Calculated properties

r2SCAN meta-GGA gives the Pt_i defect in zinc-blende BP a minimum Pt–B interatomic distance in charge state +2 of 1.96 Å, a minimum Pt–B interatomic distance in charge state +1 of 2.00 Å and a minimum Pt–B interatomic distance in charge state 0 of 2.01 Å.